formula  system  method  E_ZPE [eV]
gaseous SeEtCl  name: chloro(ethyl)selenium  ωB97X-D3(BJ)  1.845